4H-SiC, Mg_Si–P_Si, 4H polytype, charge 0, C1 symmetry by PBEsol at r2SCAN's lattice → d_min(P–C) at the defect 1.743 Å